First-principles data

compound	symmetry	system	theory	quadrupole coupling eQVzz/h of ²⁷Al [MHz]	net spin on the atom (in its Voronoi cell) [electrons]
wurtzite AlN	P63mc	Ge on Al's site next to Li on Al's site, charge 0, spin 1/2, about Cs symmetry, nucleus: Al with 4 N at 1.87 to 1.90 Å, 1.89 Å from the atom with the most spin	r2SCAN on HSE06 geometries	4.29	-0.003
corundum (aluminum oxide)	-	H(i)-Hf(Al) pair, charge -1, spin 1/2, about C1 symmetry, nucleus: Al with 6 O at 1.84 to 2.00 Å, 3.45 Å from the atom with the most spin	PBEsol on HSE06 geometries	-5.09	0.005